compound & symmetry & system & theory & remark & result \\
\hline
InSnGeAs & Pmn21 & - & HSE06 & without spin-orbit coupling & calculated bandgap energy 0.1 eV \\
Ag2AuSn5P6 & P-3m1 & - & Boltzmann equation in r2SCAN & - & fraction of the phonon thermal conductivity carried by interband tunneling at 300 K (r2SCAN BTE) 23.48 %; mean relative phonon linewidth at 300 K (BTE, r2SCAN) 7.33 % \\
Cs₄GeTe₄ & P-43n, #218 & (100) face & r2SCAN+rVV10 & - & surface formation energy 0.2 J/m2 \\
Sn₃Te₂Se & Pnma, #62 & - & strained cells' levels (r2SCAN, without spin-orbit coupling) & - & deformation potential constant E1 for electrons 3.5 eV \\
Li₂Ge₂S₅ & Pmm2, #25 & - & r2SCAN+D4 & - & V/N 21 Å³ per atom \\
Ag₃PSe₄ & C2, #5 & temperature: 600, bands: hse06, doping: 21 & r2SCAN's bands fitted to HSE06's (with spin-orbit coupling) & - & HSE06+SOC band gap of the bands used (negative for band overlap) 1.67 eV \\
Sr₂CaPbSe₄ & P4/mmm, #123 & (201) face & r2SCAN+rVV10 & - & surface formation energy 0.7 J/m2 \\
LiTa₂N₃ & P6₃/mcm, #193 & - & r2SCAN, from the Fermi surface & - & average plasma frequency 2.23 eV \\
Mg3Co4Pt3Au13Rh3O26 & R3 & temperature: 300, grain: 50 & Boltzmann equation in PET-MAD, on a structure that the potential relaxed and DFT didn't & - & average lattice thermal conductivity at 300 K from the Boltzmann transport equation with a machine-learned potential 14.36 W/m-K; κL along the highest-κL direction (BTE, MLIP, 300 K) 19.39 W/m-K; LTC in the most thermally resistive direction at 300 K from the phonon Boltzmann equation with MLIP force constants 11.85 W/m-K; κph anisotropy ratio (max/min, 300 K, MLFF + BTE) 1.64; isotopically pure mean κL at 300 K (MLIP, BTE) 14.41 W/m-K; phonon ⟨Γ/ω⟩ at 300 K (MLIP, BTE) 0.59 % \\
Sn₄Si₂TeSe₂S₅ & P1, #1 & - & r2SCAN+rVV10 & - & V/N 26 Å³ per atom \\
Ba₃Gd₄O₉ & R32, #155 & (02-27) face & r2SCAN & - & valence band maximum below the vacuum level 3.7 eV \\
Li₃LuAt₆ & C2, #5 & - & r2SCAN+rVV10 & - & ρ 6.85 g/cm³; energy above the convex hull of competing phases 3 meV atom⁻¹ \\